Computed values

According to r2SCAN+rVV10, AlMe3 adsorbed on β-Si3N4(0001) with 6.0 OH and 6.0 NH per nm² (coverage 0.67 per nm², intact) (remark: the surface is metastable, as it has a lower form) has a net Bader charge on the adsorbate of 0.05 e and a vacuum level shift on adsorption of 0.07 eV.
According to rev-vdW-DF2, CH3C(C)C(CC)CHCHCC on the (0001) surface of ruthenium has a net Bader charge on the adsorbate of -1.91 e, a work function change on adsorption (one adsorbate per 1.59 nm²) of -0.54 eV and a highest harmonic wavenumber of the adsorbate of 3051 cm-1.